Computed values

α-quartz SiO2 (P3221), C on O's site next to interstitial K, net spin 0 μB at charge +3 and 1 μB at charge +2 | r²SCAN (remark: it has rearranged away from the named sites; the same atoms are lower as another defect; a lower electronic state was found; the pair isn't bound at some charges; an unsure charge correction; one vibration describes it poorly; such values missed their lab check) | HR factor, q = +3, starting at the q = +2 geometry 72 | 1D effective phonon energy ħΩ, charge +3, +3/+2 CCD 20 meV | HR factor, q = +2, starting at the q = +3 geometry 57 | 1D effective phonon energy ħΩ, charge +2, +3/+2 CCD 35 meV | emission FWHM at 0 K for electron capture in charge state +3 0.55 eV
ZnO, Ru dopant on a Zn site, total magnetic moment 4 μB for q = +2 and 5 μB for q = +1, metastable configuration at q = +2 | HSE (remark: a lower electronic state was found; one vibration describes it poorly; from an extrapolated curve; such values missed their lab check) | HR factor, q = +1, starting at the q = +2 geometry 52
beta-Si3N4, defect pair of a C dopant on a N site and a N vacancy defect, 3-fold Si-coordinated N site (mean distance 1.73 Å) and 3-fold Si-coordinated N site (mean distance 1.74 Å), total magnetic moment 0 μB for q = 0 and 1 μB for q = -1 | DD-r²SCAN (remark: one vibration describes it poorly; such values missed their lab check) | HR factor, q = 0, starting at the q = -1 geometry 43 | 1D effective phonon energy ħΩ, charge 0, 0/-1 CCD 25 meV | HR factor, q = -1, starting at the q = 0 geometry 45 | 1D effective phonon energy ħΩ, charge -1, 0/-1 CCD 34 meV | emission FWHM at 0 K for electron capture in charge state 0 0.56 eV | emission FWHM at 0 K for hole capture in charge state -1 0.47 eV
c-In2O3, N dopant on an O site, total magnetization (μB): 0 for q = +1, 1 for q = 0 | HSE (remark: one charge is never the lowest (negative U); a lower electronic state was found; one vibration describes it poorly; such values missed their lab check) | HR factor, q = +1, starting at the q = 0 geometry 32 | 1D effective phonon energy ħΩ, charge +1, +1/0 CCD 59 meV | 1D effective phonon energy ħΩ, charge 0, +1/0 CCD 36 meV